Calculated properties

crystal; system; functional; remark; calculated change in the band gap (undoped host with as many holes in jellium) [eV]; optical effective mass (undoped host with as many holes in jellium) [m_e]; unscreened plasma energy (undoped host with as many holes in jellium) [eV]
BP (F-43m) with 3.12% of the P atoms replaced by C (1.3×10²¹ cm⁻³); periodic array of neutral dopants, at the undoped r2SCAN lattice, no spin-orbit coupling; TASK on r2SCAN geometries; the same calculation in HSE06 missed its lab check; 0.020; 0.374; 2.22